| crystal | space group | functional | MLIP-relaxed volume [Å³/atom] | formation energy E<sub>f</sub> from a purely MLIP-based relaxation [eV atom⁻¹] | MLIP E<sub>hull</sub> (MLIP-relaxed structure) [meV atom⁻¹] |
|---|---|---|---|---|---|
| Nb<sub>5</sub>As<sub>2</sub>I<sub>8</sub> | C2/m | a learned potential, which relaxed it where DFT didn't | 30.70 | -0.579 | 119 |
| WTi<sub>2</sub>Ge<sub>2</sub> | P4/mbm | a learned potential, which relaxed it where DFT didn't | 15.38 | -0.480 | 13 |
| Ba2PdSi | Amm2 | a learned potential, which relaxed it where DFT didn't | 30.90 | -0.538 | 50 |
| SrSiAs<sub>2</sub> | P3m1 | a learned potential, which relaxed it where DFT didn't | 25.91 | -0.310 | 435 |